Calculated properties

[r2SCAN] intermetallic Ba₄Mg₃ in Cmmm, no. 65, point defect Pb_Mg, substitution level 1/12: substitution energy = -1.38 eV
[PBEsol] SrZnO2 in R-3m, (11-20) surface, 3.8 Å film: ionization energy = 5.31 eV
[PBEsol] Al₂GaCuIr₂Ti₃ in Amm2, no. 38: lowest optical phonon at the zone centre (negative if imaginary) = 91.79 cm⁻¹
[PBEsol] intermetallic MoAl₅ in R-3c, no. 167, point defect Hg_Al (next to 9 Al and 3 Mo), substitution level 1/40: density of states within about 0.4 eV of the Fermi level = 0.235 states/eV per atom